Calculations on the (001) ordered SnTe0.75Se0.25 surface (space group #65) (terminated by half a plane of Sn2Te2, with Sn2TeSe beneath) with r2SCAN+rVV10 yield an outer atoms move out from slab middle (Sn) of -0.43 Å and an outer atoms move out from slab middle (Te) of 0.02 Å.